Simulation summary

At the r2SCAN level, TaCrO4 (#109) shows a largest atomic spin magnetic moment of 2.880 μ_B.
According to PBE+U, LiCdCrF6 (P-31c) has a largest atomic spin magnetic moment of 2.910 μ_B.
Experiment gives NiCl2 (CdCl2 type, R-3m) an ordered moment of 2.11 μB (for Ni). According to revTPSS, NiCl2 (#102) has a largest atomic spin magnetic moment of 1.355 μ_B.
According to PBEsol, TlZnGd (#194) has a largest atomic spin magnetic moment of 6.885 μ_B.
According to LDA, ordered MnHf0.5Ti0.5O3 (#146) has a largest atomic spin magnetic moment of 4.041 μ_B.
At the r2SCAN level, VMnNaF6 (#102) (+1% isotropic strain within the (001) plane) shows a largest atomic spin magnetic moment of 4.605 μ_B, a strain energy per atom of 0.671 meV/atom and a mean in-plane stress σ∥ (positive = tensile) of 1.201 GPa.
According to PBE+U, Na3VGe2O7 (P63/mmc) has a largest atomic spin magnetic moment of 1.870 μ_B.
According to PBE+U, BaCuMnF6 (P-31c) has a largest atomic spin magnetic moment of 4.630 μ_B.